Calculated properties

## Cu2BSe3 (Cmc21), (100) surface, 16.4 Å film
DFT-r2SCAN results
density of states N(E) averaged over approximately EF ± 0.2 eV: 0.620 states/eV per atom

## Au8 V1 (110) (#139), 6.2 Å film
DFT-r2SCAN results
remark: not the ground state
density of states N(E) averaged over approximately EF ± 0.2 eV: 0.349 states/eV per atom
maximum atom-resolved spin moment: 2.492 μB